{"formula": "2H-MoS2:C (P63/mmc, [C] = 7.7×10²⁰ cm⁻³, 2.08% of S sites)", "case": "bulk layered material, ordered neutral dopants, lattice constants fixed at pristine r2SCAN+rVV10 values, SOC neglected", "xc": "r²SCAN on r²SCAN+rVV10 geometries", "remark": "not checked against measurements; the valence band edge is ill-defined", "calculated mean energy of the impurity band in the gap (above the valence band edge) [eV]": 0.45, "calculated bottom of the impurity band in the gap (above the valence band edge) [eV]": 0.42, "calculated top of the impurity band in the gap (above the valence band edge) [eV]": 0.53, "filling of the impurity band in the gap [%]": 0.0, "share on C of the impurity band in the gap [%]": 19, "share on C's neighbors of the impurity band in the gap [%]": 12}
{"formula": "AlAs (F-43m) with Ge replacing 1.56% of the As atoms (3.4×10²⁰ cm⁻³)", "case": "neutral dopants on a regular lattice, r2SCAN cell of the dopant-free crystal, SOC off", "xc": "r2SCAN", "remark": "not checked against measurements; its carriers are neither clearly free nor bound; the valence band edge is ill-defined", "calculated mean energy of the impurity band in the gap (above the valence band edge) [eV]": 0.08, "calculated bottom of the impurity band in the gap (above the valence band edge) [eV]": 0.05, "calculated top of the impurity band in the gap (above the valence band edge) [eV]": 0.15, "filling of the impurity band in the gap [%]": 70, "share on Ge of the impurity band in the gap [%]": 17, "share on Ge's neighbors of the impurity band in the gap [%]": 9}
{"formula": "InGaZnO4:Sn (R3m, 25% substitution on the Zn site, [Sn] = 3.1×10²¹ cm⁻³)", "case": "gallium and zinc occupying different crystal layers, neutral dopant superlattice, r2SCAN cell parameters of the undoped host, site symmetry m (Cs), SOC excluded", "xc": "TASK on r²SCAN geometries", "remark": "not checked against measurements; the host is distorted throughout the cell; another form is close in energy, and other methods may prefer it", "calculated mean energy of the impurity band in the gap (above the valence band edge) [eV]": 2.59, "calculated bottom of the impurity band in the gap (above the valence band edge) [eV]": 1.72, "calculated top of the impurity band in the gap (above the valence band edge) [eV]": 2.88, "filling of the impurity band in the gap [%]": 100, "share on Sn of the impurity band in the gap [%]": 31, "share on Sn's neighbors of the impurity band in the gap [%]": 48}
{"formula": "3C-SiC (F-43m) with S on 3.12% of the Si sites (1.5×10²¹ cm⁻³)", "case": "periodic array of neutral dopants, at the undoped r2SCAN lattice, site symmetry 3m, no spin-orbit coupling", "xc": "LAK on r²SCAN geometries", "remark": "not checked against measurements", "calculated mean energy of the impurity band in the gap (above the valence band edge) [eV]": 1.40, "calculated bottom of the impurity band in the gap (above the valence band edge) [eV]": 1.07, "calculated top of the impurity band in the gap (above the valence band edge) [eV]": 1.52, "filling of the impurity band in the gap [%]": 100, "share on S of the impurity band in the gap [%]": 24, "share on S's neighbors of the impurity band in the gap [%]": 39}
{"formula": "crystalline AlSb (F-43m) containing 6.25 S_Sb impurities per hundred Sb sites (1.1×10²¹ cm⁻³)", "case": "periodic doping, neutral charge state, lattice vectors held at pristine r2SCAN+rVV10 values, SOC off", "xc": "HSE06 on r²SCAN geometries", "remark": "not checked against measurements; its carriers are neither clearly free nor bound", "calculated mean energy of the impurity band in the gap (above the valence band edge) [eV]": 1.74, "calculated bottom of the impurity band in the gap (above the valence band edge) [eV]": 1.37, "calculated top of the impurity band in the gap (above the valence band edge) [eV]": 1.97, "filling of the impurity band in the gap [%]": 53, "share on S of the impurity band in the gap [%]": 7, "share on S's neighbors of the impurity band in the gap [%]": 21}
{"formula": "AlSb (F-43m) with S replacing 3.12% of the Sb atoms (5.4×10²⁰ cm⁻³)", "case": "periodic doping, neutral charge state, lattice vectors held at pristine r2SCAN+rVV10 values, SOC off", "xc": "HSE06 on r²SCAN geometries", "remark": "not checked against measurements; its carriers are neither clearly free nor bound", "calculated mean energy of the impurity band in the gap (above the valence band edge) [eV]": 1.71, "calculated bottom of the impurity band in the gap (above the valence band edge) [eV]": 1.33, "calculated top of the impurity band in the gap (above the valence band edge) [eV]": 1.82, "filling of the impurity band in the gap [%]": 50, "share on S of the impurity band in the gap [%]": 10, "share on S's neighbors of the impurity band in the gap [%]": 22}
{"formula": "MgZnO2 (Pmc21) with Ta on 6.25% of the Zn sites (1.3×10²¹ cm⁻³)", "case": "ordered alloy, periodic array of neutral dopants, at the undoped r2SCAN lattice, site symmetry m, no spin-orbit coupling", "xc": "TASK on r²SCAN geometries", "remark": "not checked against measurements; another form is close in energy, and other methods may prefer it; dopant states pin the Fermi level, so the carrier count is an estimate", "calculated mean energy of the impurity band in the gap (above the valence band edge) [eV]": 2.75, "calculated bottom of the impurity band in the gap (above the valence band edge) [eV]": 2.57, "calculated top of the impurity band in the gap (above the valence band edge) [eV]": 2.80, "filling of the impurity band in the gap [%]": 100, "share on Ta of the impurity band in the gap [%]": 4, "share on Ta's neighbors of the impurity band in the gap [%]": 2}
{"formula": "GaP (F-43m) with Ge on 1.56% of the P sites (3.9×10²⁰ cm⁻³)", "case": "periodic array of neutral dopants, at the undoped r2SCAN lattice, no spin-orbit coupling", "xc": "LAK on r²SCAN geometries", "remark": "not checked against measurements; its carriers are neither clearly free nor bound; the valence band edge is ill-defined", "calculated mean energy of the impurity band in the gap (above the valence band edge) [eV]": 0.06, "calculated bottom of the impurity band in the gap (above the valence band edge) [eV]": 0.01, "calculated top of the impurity band in the gap (above the valence band edge) [eV]": 0.17, "filling of the impurity band in the gap [%]": 71, "share on Ge of the impurity band in the gap [%]": 13, "share on Ge's neighbors of the impurity band in the gap [%]": 13}